Relaxed structures from a DFT study of interstitial O in Ga3AlP4 (P-43m)

They can include metastable forms and reference structures, such as a clean host or a free molecule. Learned potentials proposed many of the starting structures, and made any amorphous part.

A periodic cell (Al12Ga36OP48, charge -1, atomic moments summing to 0.6 μB), relaxed in r2SCAN with forces of up to 0.18 eV/Å left:
97
Lattice="5.4595 10.9189 5.4595 5.4595 5.4595 -10.9189 -5.4595 10.9189 -5.4595" pbc="T T T"
P 1.256 17.757 -15.004
Ga 0.024 13.689 -13.629
P 4.099 12.263 -12.257
P 1.412 15.07 -12.336
P 4.103 23.228 -12.261
P 4.091 17.743 -12.177
Ga 2.726 13.688 -10.957
Al 0.015 16.391 -10.956
Ga 2.739 8.214 -10.909
Al 0.008 10.935 -10.919
Al 5.476 16.377 -10.892
Ga 2.722 19.12 -10.881
P 1.39 12.302 -9.579
P -1.36 15.053 -9.578
P 6.787 23.185 -9.554
P 4.068 9.59 -9.529
P 4.097 15.013 -9.549
P 1.359 17.735 -9.545
P 4.09 20.492 -9.542
Ga 0.019 13.684 -8.251
Ga 2.732 5.492 -8.18
Ga 5.421 8.221 -8.175
Ga 8.19 10.976 -8.174
Ga 5.463 13.661 -8.192
Ga 2.73 16.373 -8.185
Ga 0.006 19.108 -8.195
Ga 5.462 19.115 -8.195
Ga 2.736 21.859 -8.179
Ga 0.014 8.247 -8.135
Ga 2.678 10.932 -8.14
P -1.357 12.29 -7.001
P 4.071 6.859 -6.803
P 6.839 9.561 -6.827
P 4.122 12.284 -6.837
P 1.371 15.011 -6.818
P 6.829 15.035 -6.823
P 4.103 17.743 -6.832
P 1.368 20.48 -6.825
P 6.824 20.482 -6.828
P 4.103 23.223 -6.82
P 1.269 9.658 -6.722
Ga 2.734 2.748 -5.456
Al 0 5.473 -5.453
Ga 2.677 8.246 -5.462
Al 5.471 10.917 -5.463
Ga 2.806 13.678 -5.467
Al 0.021 16.421 -5.468
Al 10.894 16.384 -5.465
Ga 2.745 19.111 -5.467
Ga 8.187 13.666 -5.447
Al 5.481 16.416 -5.446
Ga -2.541 13.485 -5.309
Al -0.252 11.198 -5.205
O -1.286 12.26 -4.164
P 1.385 6.811 -4.087
P -1.371 9.392 -4.092
P 4.117 9.547 -4.098
P 1.553 12.289 -4.103
P 6.822 12.289 -4.096
P 9.543 15.024 -4.085
P -1.363 15.143 -4.091
P 4.126 15.053 -4.091
P 1.384 17.763 -4.093
P 6.829 17.787 -4.076
P 4.105 20.468 -4.114
Ga -2.571 11.065 -2.891
Ga -0.154 13.463 -2.93
Ga 2.719 21.841 -2.789
Ga 0.028 2.783 -2.7
Ga 2.715 5.439 -2.694
Ga -2.728 5.472 -2.735
Ga 0.015 8.144 -2.709
Ga 2.796 10.923 -2.711
Ga 5.463 13.661 -2.728
Ga 2.701 16.353 -2.704
Ga 0.011 19.123 -2.722
P 4.098 6.839 -1.371
P 1.371 9.565 -1.376
P 1.3 14.958 -1.431
P 6.827 15.028 -1.367
P 4.095 17.729 -1.385
P 1.376 20.488 -1.364
P 1.423 4.048 -1.297
P 4.115 12.305 -1.34
Al 0.023 5.438 0.002
Ga 2.731 8.203 -0.004
Al 5.465 10.933 0.004
Ga 2.701 13.699 -0.028
Al 0.015 16.347 -0.028
Ga 2.708 19.056 -0.013
P 1.36 6.846 1.361
P 4.1 9.562 1.365
P 1.38 12.297 1.365
P 6.806 12.308 1.353
P 4.095 15.02 1.363
Ga 2.741 10.942 2.73
P 4.096 12.306 4.09

A periodic cell (Al12Ga36OP48, charge -2), relaxed in r2SCAN with forces of up to 0.15 eV/Å left:
97
Lattice="5.4595 10.9189 5.4595 5.4595 5.4595 -10.9189 -5.4595 10.9189 -5.4595" pbc="T T T"
P 1.359 17.776 -14.998
Ga 2.734 10.937 -13.642
Ga 0.001 13.659 -13.648
P 1.367 15.023 -12.286
P 4.064 17.769 -12.261
Ga 2.74 8.192 -10.926
Al -0.001 10.932 -10.919
Ga 2.734 13.655 -10.915
Al -0.002 16.381 -10.915
Ga 2.669 19.157 -10.938
P 4.104 9.545 -9.574
P 1.342 12.301 -9.567
P 4.093 15.048 -9.579
P 1.384 17.724 -9.556
P 6.815 17.74 -9.553
P 4.101 20.467 -9.561
P 6.817 23.207 -9.558
P -1.361 15.016 -9.55
Ga 5.477 13.671 -8.264
Ga 0.007 8.199 -8.186
Ga -2.726 10.94 -8.189
Ga 2.722 10.918 -8.246
Ga 0.033 13.692 -8.153
Ga 2.709 16.347 -8.162
Ga 0.011 19.04 -8.176
Ga 5.458 19.106 -8.198
Ga 2.771 21.841 -8.184
Ga 5.485 8.247 -8.135
Ga 8.132 10.911 -8.149
P 4.106 12.296 -7.009
P 4.102 6.81 -6.846
P 1.377 9.561 -6.825
P -1.363 12.297 -6.831
P 1.423 14.97 -6.754
P 6.826 15.017 -6.832
P 4.098 17.75 -6.835
P 1.367 20.473 -6.836
P 6.823 20.481 -6.828
P 4.104 23.218 -6.81
P 6.721 9.671 -6.72
Ga 2.717 2.767 -5.476
Ga 2.718 8.128 -5.467
Ga -2.73 8.198 -5.451
Al -5.442 10.946 -5.453
Al -0.024 10.915 -5.466
Ga -2.725 13.656 -5.452
Ga 8.241 13.666 -5.475
Al 0.014 16.343 -5.464
Al 5.472 16.407 -5.465
Ga 2.732 19.11 -5.465
Ga 2.927 13.446 -5.299
Al 5.197 11.168 -5.218
O 4.106 12.195 -4.186
P 1.33 6.809 -4.09
P 4.095 9.38 -4.089
P -1.375 9.555 -4.088
P 1.232 12.3 -4.087
P 6.965 12.307 -4.095
P -1.396 15.04 -4.077
P 9.576 15.04 -4.103
P 4.106 15.12 -4.084
P 1.354 17.756 -4.103
P 6.841 17.756 -4.096
P 4.093 20.484 -4.095
Ga 2.913 11.081 -2.929
Ga 5.382 13.545 -2.843
Ga 0.003 2.735 -2.733
Ga 2.733 5.467 -2.732
Ga 0.032 8.231 -2.701
Ga -2.728 10.94 -2.729
Ga -0.054 13.668 -2.715
Ga 2.727 16.416 -2.724
Ga 8.182 16.361 -2.719
Ga -0.003 19.111 -2.737
P 1.366 4.1 -1.367
P -1.357 6.841 -1.365
P 1.415 9.629 -1.416
P 1.363 15.024 -1.369
P 6.79 14.993 -1.402
P -1.35 17.741 -1.38
P 1.366 20.486 -1.367
P 4.097 6.803 -1.337
P 4.105 12.304 -1.272
P 4.101 17.758 -1.348
Al 0.004 5.469 -0.002
Ga 2.713 8.222 -0.044
Al 0.01 10.916 -0.037
Al 5.471 10.919 0.013
Ga 2.719 13.657 0.023
Al -0.002 16.376 -0.003
Al 5.468 16.354 -0.012
P 1.388 6.836 1.331
P 4.098 9.553 1.358
P 6.834 12.297 1.359
P 4.085 15.026 1.373
Ga 2.732 10.915 2.721
P 4.098 12.284 4.085

A periodic cell (Al12Ga36OP48), relaxed in r2SCAN with forces of up to 0.27 eV/Å left:
97
Lattice="5.4595 10.9189 5.4595 5.4595 5.4595 -10.9189 -5.4595 10.9189 -5.4595" pbc="T T T"
Ga 2.734 10.917 -13.637
Ga 0.013 13.637 -13.639
Ga 2.728 16.384 -13.646
P 4.094 12.292 -12.278
P 1.368 15.014 -12.281
P 4.091 17.754 -12.283
Al -0.052 16.368 -10.968
Ga 2.708 19.135 -10.959
Al 0.003 10.912 -10.914
Al 5.456 10.924 -10.918
Ga -2.723 13.637 -10.903
Ga 2.738 13.658 -10.904
Al 5.447 16.386 -10.912
P 1.241 17.807 -9.675
P 4.08 9.563 -9.564
P 1.36 12.29 -9.555
P 6.801 12.312 -9.562
P 4.068 20.524 -9.61
P -1.365 15.014 -9.549
P 4.075 15.052 -9.534
P 6.809 17.733 -9.529
Ga 2.57 16.447 -8.347
Ga 5.439 19.187 -8.264
Ga 2.748 5.442 -8.168
Ga 5.448 8.192 -8.204
Ga -2.722 10.916 -8.183
Ga 2.729 10.93 -8.187
Ga 0.012 13.658 -8.177
Ga 5.458 13.681 -8.161
Ga 8.198 16.368 -8.164
Ga 2.726 21.847 -8.189
P 3.822 17.963 -7.093
P 6.805 9.579 -6.854
P 4.077 6.833 -6.84
P 1.351 9.563 -6.837
P -1.362 12.29 -6.822
P 4.094 12.298 -6.82
P 6.94 14.92 -6.794
P 1.383 15.053 -6.841
P 1.3 20.526 -6.849
P 6.816 20.466 -6.828
P 4.1 23.195 -6.816
O 4.571 16.819 -6.316
Ga -2.726 8.187 -5.454
Ga 2.711 8.192 -5.47
Al -5.455 10.909 -5.454
Al -0.003 10.922 -5.459
Al 5.455 10.928 -5.459
Ga -2.729 13.653 -5.46
Ga 2.753 13.681 -5.456
Al 0.008 16.387 -5.466
Ga 8.186 19.095 -5.462
Ga 2.649 19.191 -5.482
Al 0.003 5.448 -5.449
Ga 8.273 13.573 -5.448
Al 5.671 16.112 -5.24
P 1.361 6.826 -4.094
P -1.368 9.561 -4.093
P 4.06 9.579 -4.112
P -4.097 12.287 -4.099
P 1.352 12.312 -4.114
P 6.83 12.278 -4.089
P -1.368 15.029 -4.103
P 9.572 14.999 -4.082
P 1.391 17.735 -4.104
P 6.86 17.734 -4.057
P 4.087 20.466 -4.103
P 4.122 14.914 -3.971
Ga 0.002 2.726 -2.725
Ga 2.73 5.463 -2.727
Ga -0.003 8.192 -2.728
Ga 5.413 8.215 -2.748
Ga 2.704 10.938 -2.737
Ga -0.006 13.66 -2.732
Ga 2.756 16.368 -2.714
Ga 0.017 19.096 -2.735
Ga 5.453 19.094 -2.73
Ga 5.469 13.569 -2.642
P 1.361 4.1 -1.365
P 4.094 6.833 -1.364
P 1.353 9.568 -1.367
P 1.374 15.005 -1.361
P -1.321 17.708 -1.39
P 1.369 20.47 -1.364
P 4.063 12.249 -1.318
P 6.833 15 -1.346
P 4.104 17.74 -1.349
Ga 2.723 8.198 -0.004
Al 5.429 10.919 0.028
Ga 2.718 13.636 0.021
Al 0.024 16.379 -0.022
P 4.094 9.541 1.378
P 6.822 12.275 1.37
P 4.091 15.009 1.372
P 1.37 17.736 1.366
Ga 2.719 5.479 2.709
P 4.103 12.281 4.104

A periodic cell (Al12Ga36OP48), relaxed in r2SCAN with forces of up to 0.27 eV/Å left:
97
Lattice="5.4595 10.9189 5.4595 5.4595 5.4595 -10.9189 -5.4595 10.9189 -5.4595" pbc="T T T"
P 3.982 17.704 -12.391
P 1.34 15.003 -12.303
Ga 2.748 8.216 -10.888
Al -0.022 10.95 -10.877
Ga 2.674 13.61 -10.926
Al -0.001 16.373 -10.924
Ga 2.737 19.078 -10.926
P -1.367 15.017 -9.557
P 4.024 14.952 -9.565
P 1.355 17.744 -9.558
P 4.11 20.448 -9.551
P 4.11 9.577 -9.535
P 1.335 12.287 -9.526
Ga 2.735 5.466 -8.194
Ga 5.47 8.192 -8.184
Ga -2.733 10.925 -8.191
Ga 2.733 10.934 -8.18
Ga 0 13.672 -8.172
Ga 5.46 13.653 -8.202
Ga 2.732 16.388 -8.202
Ga 2.729 21.825 -8.202
Ga 5.443 24.558 -8.201
Ga 5.5 19.217 -8.072
P 4.103 6.83 -6.824
P 1.367 9.56 -6.83
P 6.836 9.554 -6.817
P -1.362 12.288 -6.825
P 4.103 12.296 -6.817
P 1.372 15.034 -6.817
P 6.827 15.033 -6.84
P 4.112 17.752 -6.834
P 1.365 20.475 -6.823
P 4.087 23.195 -6.831
P 6.859 20.565 -6.743
Al 0.057 5.496 -5.493
Ga 2.757 8.219 -5.464
Al -5.456 10.921 -5.461
Al -0.003 10.914 -5.465
Al 5.47 10.923 -5.462
Ga -2.714 13.653 -5.45
Ga 2.729 13.653 -5.457
Ga 8.183 13.652 -5.471
Al 5.464 16.383 -5.462
Ga 2.728 19.099 -5.463
Al 0.001 16.379 -5.45
P 1.409 6.826 -4.139
P -1.38 9.542 -4.123
P 4.105 9.583 -4.087
P -4.124 12.298 -4.131
P 1.359 12.281 -4.104
P 6.828 12.286 -4.103
P -1.35 15.012 -4.079
P 4.098 15.016 -4.099
P 9.549 15.019 -4.109
P 1.361 17.745 -4.094
P 6.829 17.751 -4.103
P 4.084 20.471 -4.094
Ga -0.003 8.136 -2.803
Ga -2.807 10.897 -2.809
Ga 0.042 2.757 -2.712
Ga -2.717 5.497 -2.719
Ga 2.744 5.475 -2.73
Ga 5.458 8.196 -2.729
Ga 2.711 10.929 -2.72
Ga -0.002 13.613 -2.712
Ga 5.455 13.637 -2.735
Ga -2.723 16.377 -2.725
Ga 2.72 16.365 -2.732
Ga -0.01 19.111 -2.739
Ga 5.46 19.109 -2.735
P 1.349 9.47 -1.455
P 1.393 4.118 -1.35
P -1.356 6.839 -1.361
P 4.106 6.834 -1.356
P 6.83 15.008 -1.385
P -1.358 17.742 -1.362
P 4.094 17.738 -1.378
P 1.356 20.478 -1.375
P 4.083 12.297 -1.344
P 1.375 14.991 -1.345
Al -0.238 10.689 -0.251
Al 0.009 5.47 0.003
Ga 2.716 8.194 -0.006
Al 5.457 10.924 0.001
Ga 8.189 13.649 -0.006
Ga 2.876 13.789 0.05
Al 0.002 16.362 0.001
Ga 2.722 19.099 -0.02
O 0.725 11.81 0.572
P 1.371 6.828 1.367
P 4.079 9.573 1.364
P 6.82 12.293 1.361
P 4.204 15.127 1.405
P 1.358 17.74 1.354
P 1.626 12.572 1.602
Ga 2.81 10.954 2.808
P 4.146 12.333 4.14

A periodic cell (Al6Ga18OP24), relaxed in r2SCAN with forces of up to 0.35 eV/Å left:
49
Lattice="-5.4595 -5.4595 5.4595 -5.4595 5.4595 5.4595 -5.4595 0 -10.9189" pbc="T T T"
Ga -8.16 0.041 -8.141
P -6.819 1.414 -6.789
Ga -8.227 -2.704 -5.474
Al -5.482 0.006 -5.452
Al -10.945 -5.373 -5.395
Ga -8.173 2.797 -5.432
P -9.593 1.437 -4.152
P -9.571 -4.032 -4.055
P -6.863 -1.357 -4.116
P -12.214 -1.239 -4.066
P -4.13 1.349 -4.083
Ga -8.291 0.019 -2.829
Ga -10.927 -2.675 -2.706
Ga -2.744 0.015 -2.725
Ga -13.642 0.068 -2.717
Ga -5.466 2.727 -2.713
Ga -10.928 2.783 -2.737
P -6.953 1.359 -1.501
P -6.848 -4.088 -1.366
P -4.118 -1.407 -1.424
P -9.567 -1.335 -1.364
P -12.281 1.422 -1.364
P -9.558 4.117 -1.352
P -14.985 -1.217 -1.261
Al -5.724 -0.189 -0.243
Ga -8.254 -2.764 -0.005
Al -10.937 0.022 -0.014
Ga -8.181 2.719 -0.01
O -4.966 1.055 0.639
P -9.569 1.369 1.338
P -6.906 -1.425 1.355
P -12.266 -1.327 1.391
P -1.397 -1.329 1.36
P -6.817 4.106 1.374
P -3.899 1.675 1.595
Ga -5.487 -2.722 2.717
Ga -13.668 0.02 2.731
Ga -8.213 0.012 2.706
Ga -10.953 2.706 2.685
Ga -5.428 2.905 2.879
P -6.847 -4.063 4.114
P -9.555 -1.354 4.116
P -4.123 -1.333 4.072
P -6.838 1.408 4.058
Al -5.457 0.075 5.414
Ga -8.213 2.739 5.45
Ga -8.077 -2.587 5.494
Al -10.93 0.018 5.463
P -9.566 1.386 6.825

A periodic cell (Al12Ga36OP48), relaxed in r2SCAN with forces of up to 0.19 eV/Å left:
97
Lattice="5.4595 10.9189 5.4595 5.4595 5.4595 -10.9189 -5.4595 10.9189 -5.4595" pbc="T T T"
P 1.355 17.75 -15.018
Ga 2.72 16.385 -13.649
P 1.349 15.02 -12.293
P 4.092 17.75 -12.284
Ga 2.857 8.306 -10.879
Ga 2.717 13.637 -10.941
Al -0.021 16.382 -10.936
Al 5.45 16.373 -10.926
Ga 2.733 19.112 -10.915
Al 5.458 21.84 -10.911
P 1.353 12.281 -9.566
P -1.379 15.017 -9.571
P 4.074 15 -9.584
P 1.313 17.759 -9.604
P 6.819 23.203 -9.554
P 4.182 9.654 -9.522
P 4.101 20.471 -9.548
Ga 2.631 16.351 -8.288
Ga 5.485 8.211 -8.18
Ga 2.74 10.96 -8.18
Ga -0.024 13.638 -8.204
Ga 5.453 13.618 -8.239
Ga 8.177 16.391 -8.188
Ga 0.006 19.113 -8.182
Ga 5.447 19.072 -8.184
Ga 2.734 21.834 -8.187
Ga 8.175 21.82 -8.193
Ga 5.45 24.567 -8.198
Ga 2.777 5.473 -8.143
Ga 0.054 8.328 -8.041
P 3.965 17.696 -6.962
P 6.817 14.961 -6.886
P 4.113 6.864 -6.807
P 6.84 9.573 -6.817
P -1.381 12.278 -6.832
P 4.101 12.301 -6.819
P 1.333 14.999 -6.847
P 9.547 17.754 -6.809
P 6.825 20.444 -6.811
P 1.379 20.47 -6.816
P 4.099 23.198 -6.822
P 1.404 9.672 -6.719
Al 5.21 16.174 -5.703
Al 0.001 5.464 -5.466
Al 5.463 10.926 -5.457
Ga 2.667 13.607 -5.467
Ga 8.179 13.646 -5.467
Ga -2.736 13.65 -5.465
Al -0.003 16.372 -5.467
Al 10.915 16.378 -5.461
Ga 2.748 19.07 -5.472
Al 5.458 21.817 -5.458
Ga 2.742 8.213 -5.431
Al -0.033 10.963 -5.407
O 5.977 17.404 -4.818
P 1.365 6.83 -4.103
P -1.382 9.552 -4.092
P 4.106 9.573 -4.077
P 1.329 12.293 -4.058
P 6.828 12.284 -4.095
P 4.023 14.943 -4.111
P -1.371 15.018 -4.098
P 9.54 15.02 -4.1
P 1.357 17.742 -4.103
P 4.115 20.442 -4.087
P 7.043 18.032 -3.862
Ga 2.732 5.466 -2.735
Ga -0.004 8.188 -2.737
Ga 2.726 10.929 -2.721
Ga 5.452 13.643 -2.745
Ga -0.003 13.678 -2.708
Ga 2.74 16.389 -2.749
Ga 0 19.111 -2.733
Ga 2.728 21.821 -2.746
P 1.365 4.096 -1.379
P -1.372 6.818 -1.381
P 4.098 6.83 -1.364
P 1.36 9.557 -1.371
P 4.098 12.289 -1.358
P 1.375 15.04 -1.358
P 6.816 15.022 -1.383
P -1.357 17.748 -1.363
P 4.117 17.757 -1.377
P 1.363 20.472 -1.367
Al 0.043 5.499 -0.026
Ga 2.747 8.214 -0.004
Al 5.469 10.92 -0.004
Ga 8.178 13.647 -0.014
Ga 2.728 13.653 0
Ga 2.727 19.097 -0.005
P 1.394 6.836 1.336
P 4.102 9.576 1.368
P 1.357 12.281 1.351
P 6.825 12.284 1.358
P 4.097 15.015 1.359
Ga 2.736 5.472 2.727
Ga 5.456 13.641 2.725

A periodic cell (Al6Ga18OP24), relaxed in HSE06 with forces of up to 0.52 eV/Å left:
49
Lattice="-5.4595 -5.4595 5.4595 -5.4595 5.4595 5.4595 -5.4595 0 -10.9189" pbc="T T T"
P -6.829 -1.355 -9.519
P -6.868 1.345 -6.812
Ga -8.208 -2.757 -5.455
Ga -8.274 2.67 -5.454
Al -5.495 -0.013 -5.445
P -9.591 -4.116 -4.111
P -6.844 -1.376 -4.07
P -9.613 1.329 -4.07
P -4.133 1.357 -4.086
Ga -10.979 -2.782 -2.765
Ga -8.237 -0.015 -2.709
Ga -2.752 0.037 -2.71
Ga -10.953 2.696 -2.694
Ga -5.507 2.71 -2.731
Ga -5.458 -2.597 -2.584
P -12.443 1.33 -1.479
P -6.866 -4.081 -1.383
P -9.61 -1.442 -1.414
P -4.091 -1.259 -1.26
P -6.871 1.371 -1.334
P -9.578 4.077 -1.331
Al -11.212 -0.212 -0.23
Ga -8.239 -2.742 0.004
Al -0.039 -0.002 0
Ga -8.095 2.849 0.049
Al -5.506 0.052 0.065
O -10.398 1.026 0.609
P -12.39 -1.45 1.369
P -6.875 -1.356 1.375
P -4.131 1.388 1.408
P -6.773 4.193 1.407
P -9.355 1.651 1.621
Ga -5.499 -2.714 2.74
Ga -13.697 -0.015 2.719
Ga -2.768 -0.01 2.746
Ga -8.176 0.002 2.8
Ga -5.487 2.747 2.76
P -6.854 -4.074 4.11
P -9.607 -1.361 4.088
P -4.129 -1.367 4.116
P -6.833 1.387 4.145
P -4.136 4.092 4.108
Al -10.94 0.053 5.429
Ga -8.247 -2.731 5.458
Al -5.503 -0.018 5.485
Ga -8.194 2.765 5.498
P -6.89 -1.381 6.818
P -9.616 1.41 6.784
Ga -8.319 -0.013 8.108

A periodic cell (Al6Ga18OP24, charge -1, net moment 1 μB), relaxed in HSE06 with forces of up to 0.34 eV/Å left:
49
Lattice="-5.4595 -5.4595 5.4595 -5.4595 5.4595 5.4595 -5.4595 0 -10.9189" pbc="T T T"
P -9.51 -1.401 -6.763
P -6.836 1.363 -6.843
Al -5.455 0.021 -5.475
Ga -8.207 2.68 -5.458
Al -10.9 -0.029 -5.448
Ga -8.014 -2.859 -5.312
P -9.646 -4.074 -4.078
P -6.861 -1.206 -4.061
P -9.585 1.364 -4.084
P -4.101 1.368 -4.087
Ga -10.909 2.785 -2.75
Ga -10.921 -2.669 -2.676
Ga -2.76 -0.015 -2.727
Ga -5.472 2.688 -2.707
Ga -8.271 0.026 -2.647
P -12.296 1.377 -1.509
P -15.011 -1.357 -1.357
P -4.141 -1.396 -1.393
P -9.537 4.158 -1.398
P -6.839 1.365 -1.323
P -6.866 -4.063 -1.24
P -9.683 -1.25 -1.245
Ga -8.263 -2.654 0.022
Al -5.478 -0.02 0.006
Ga -8.183 2.8 -0.021
Al -11.145 0.246 0.238
P -1.387 -1.334 1.338
O -12.175 1.373 1.314
P -12.304 -1.487 1.378
P -6.824 -1.368 1.394
P -9.398 1.373 1.381
P -4.108 1.359 1.366
P -6.816 4.111 1.384
Ga -13.514 0.13 2.607
Ga -11.093 2.599 2.58
Ga -2.756 -0.019 2.745
Ga -5.463 2.73 2.744
Ga -5.434 -2.704 2.769
Ga -8.14 -0.002 2.785
P -6.845 -4.09 4.078
P -9.576 -1.354 4.1
P -6.801 1.369 4.141
Al -5.484 -5.441 5.444
Ga -8.217 2.74 5.447
Ga -8.207 -2.736 5.453
Al -10.93 0.018 5.484
P -6.841 -1.375 6.813
P -9.575 1.381 6.82
Ga -8.211 -0.001 8.144

A periodic cell (Al6Ga18OP24, charge -2), relaxed in HSE06 with forces of up to 0.17 eV/Å left:
49
Lattice="-5.4595 -5.4595 5.4595 -5.4595 5.4595 5.4595 -5.4595 0 -10.9189" pbc="T T T"
P -9.507 -1.408 -6.76
P -6.835 1.36 -6.837
Al -10.897 -0.025 -5.464
Al -5.449 0.007 -5.475
Ga -8.209 2.671 -5.455
Ga -8.015 -2.898 -5.293
P -9.685 -4.066 -4.075
P -6.853 -1.228 -4.068
P -9.585 1.357 -4.079
P -4.09 1.363 -4.092
Ga -10.934 -2.66 -2.666
Ga -2.769 -0.022 -2.705
Ga -5.465 2.673 -2.709
Ga -10.901 2.792 -2.747
Ga -8.255 0.011 -2.649
P -12.295 1.385 -1.519
P -4.165 -1.405 -1.409
P -9.517 4.158 -1.4
P -15.008 -1.341 -1.342
P -6.823 1.357 -1.318
P -6.855 -4.063 -1.242
P -9.684 -1.243 -1.239
Ga -8.254 -2.654 0.015
Al -5.44 -0.024 0.002
Al -0.046 0.028 -0.005
Ga -8.174 2.788 -0.017
Al -11.172 0.265 0.26
O -12.234 1.325 1.318
P -12.3 -1.51 1.38
P -6.812 -1.364 1.385
P -1.388 -1.34 1.352
P -9.395 1.385 1.386
P -4.108 1.373 1.377
P -6.812 4.114 1.393
Ga -13.5 0.156 2.573
Ga -11.092 2.56 2.551
Ga -5.435 -2.694 2.761
Ga -8.131 0.012 2.761
Ga -2.766 -0.019 2.754
Ga -5.46 2.742 2.758
P -6.846 -4.078 4.07
P -9.573 -1.346 4.091
P -6.809 1.383 4.148
Ga -8.226 2.776 5.442
Ga -8.209 -2.727 5.454
Al -10.931 0.02 5.488
P -6.84 -1.366 6.807
P -9.571 1.39 6.815
Ga -8.209 0.01 8.138

A periodic cell (Al6Ga18OP24, charge -1, net moment 1 μB), relaxed in HSE06 with forces of up to 0.25 eV/Å left:
49
Lattice="-5.4595 -5.4595 5.4595 -5.4595 5.4595 5.4595 -5.4595 0 -10.9189" pbc="T T T"
P -9.547 -1.38 -6.795
P -6.837 1.373 -6.839
Al -10.918 -5.426 -5.45
Al -10.923 -0.015 -5.45
Ga -8.22 2.694 -5.459
Ga -8.097 -2.762 -5.426
Al -5.495 0.031 -5.438
P -9.549 -4.077 -4.076
P -6.891 -1.242 -4.057
P -9.602 1.37 -4.087
P -4.117 1.372 -4.071
Ga -10.957 2.757 -2.757
Ga -10.906 -2.694 -2.7
Ga -8.273 0.037 -2.664
Ga -2.769 -0.009 -2.703
Ga -5.498 2.704 -2.715
P -12.328 1.359 -1.487
P -4.155 -1.387 -1.388
P -9.605 4.118 -1.357
P -6.888 -4.076 -1.276
P -9.655 -1.283 -1.27
P -6.845 1.368 -1.326
Ga -8.257 -2.682 0.03
Al -5.469 -0.012 0.007
Ga -8.183 2.796 -0.019
Al -11.076 0.166 0.152
P -1.388 -1.327 1.344
O -11.725 1.398 1.267
P -12.334 -1.45 1.377
P -6.829 -1.367 1.387
P -9.373 1.375 1.406
P -4.121 1.366 1.375
P -6.831 4.116 1.393
Ga -11.068 2.649 2.64
Ga -5.458 -2.721 2.747
Ga -13.623 0.003 2.731
Ga -2.755 -0.002 2.741
Ga -5.476 2.734 2.746
Ga -8.155 -0.043 2.809
P -6.838 -4.092 4.094
P -9.601 -1.368 4.121
P -6.824 1.374 4.135
Ga -8.223 2.765 5.447
Ga -8.211 -2.74 5.462
Al -10.955 0.028 5.482
P -6.838 -1.382 6.812
P -9.579 1.382 6.808
Ga -8.224 -0.006 8.133
P -9.565 -1.352 9.56

A periodic cell (Al6Ga18OP24, charge +2), relaxed in HSE06 with forces of up to 0.34 eV/Å left:
49
Lattice="-5.4595 -5.4595 5.4595 -5.4595 5.4595 5.4595 -5.4595 0 -10.9189" pbc="T T T"
P -6.901 1.325 -6.789
Ga -7.979 -2.517 -5.627
Al -5.385 0.056 -5.483
Al -10.936 0.024 -5.44
Ga -8.225 2.762 -5.43
O -10.454 -4.182 -4.169
P -8.89 -4.087 -4.102
P -6.705 -1.308 -4.101
P -9.544 1.353 -4.096
Ga -8.152 0.001 -2.766
Ga -10.881 2.742 -2.763
Ga -2.734 -0.031 -2.748
Ga -5.399 2.676 -2.719
Ga -11.218 -2.624 -2.637
P -9.501 -1.465 -1.472
P -4.088 -1.363 -1.361
P -12.209 1.336 -1.387
P -6.812 1.349 -1.376
P -9.533 4.089 -1.372
P -15.052 -1.256 -1.242
Ga -8.144 -2.752 -0.005
Al -10.838 -0.044 -0.038
Al -5.454 0.007 0.008
Al -0.244 0.03 0.045
Ga -8.152 2.713 0.001
P -9.5 -4.095 1.349
P -12.176 -1.431 1.324
P -9.507 1.332 1.333
P -6.817 -1.362 1.353
P -1.438 -1.406 1.414
P -4.126 1.4 1.397
P -6.812 4.093 1.367
Ga -5.492 -2.747 2.72
Ga -8.167 -0.014 2.73
Ga -2.81 -0.008 2.727
Ga -10.841 2.713 2.701
Ga -5.477 2.774 2.788
Ga -13.399 -0.188 2.883
P -6.897 -4.067 4.07
P -9.56 -1.357 4.084
P -4.156 -1.37 4.107
P -12.185 1.381 4.117
P -6.83 1.366 4.106
Ga -8.253 -2.727 5.451
Al -10.88 -0.022 5.492
Ga -8.217 2.705 5.454
P -6.916 -1.312 6.801
P -9.565 1.374 6.847
Ga -8.243 0.041 8.235

A periodic cell (Al6Ga18OP24, charge +1, net moment 1 μB), relaxed in HSE06 with forces of up to 0.19 eV/Å left:
49
Lattice="-5.4595 -5.4595 5.4595 -5.4595 5.4595 5.4595 -5.4595 0 -10.9189" pbc="T T T"
Ga -8.128 0.013 -8.19
P -6.78 1.466 -6.91
P -9.516 -1.333 -6.815
Al -5.229 0.248 -5.659
Ga -8.352 -2.861 -5.482
Al -10.892 0.037 -5.478
Ga -8.137 2.748 -5.473
O -6.429 -0.572 -4.735
P -9.614 -4.177 -4.058
P -9.525 1.389 -4.104
P -12.266 4.084 -4.094
P -7.047 -1.675 -3.831
Ga -10.921 -2.66 -2.806
Ga -13.63 0.02 -2.726
Ga -2.669 0.007 -2.732
Ga -10.896 2.765 -2.723
Ga -8.326 0.127 -2.559
P -14.977 -1.353 -1.358
P -6.756 1.377 -1.364
P -9.473 4.092 -1.387
P -9.562 -1.397 -1.316
P -4.035 -1.335 -1.342
P -12.254 1.396 -1.344
Ga -8.085 -2.686 0.033
Al -10.909 0.044 0.032
Al -5.396 0.026 0.016
Ga -8.134 2.752 0.02
P -9.443 -4.028 1.375
P -12.239 -1.361 1.358
P -6.761 -1.31 1.373
P -9.514 1.384 1.37
P -4.039 1.379 1.372
P -6.769 4.088 1.386
Ga -10.865 -2.707 2.715
Ga -5.426 -2.703 2.737
Ga -13.587 0 2.718
Ga -8.148 0.015 2.748
Ga -5.404 2.729 2.739
Ga -10.82 2.658 2.877
P -6.782 -4.077 4.097
P -9.518 -1.352 4.097
P -6.79 1.393 4.093
P -12.25 1.324 4.152
Al -5.471 5.424 5.446
Ga -8.153 -2.716 5.457
Al -10.867 -0.021 5.496
Ga -8.161 2.726 5.472
P -6.803 -1.296 6.785
P -9.535 1.384 6.837
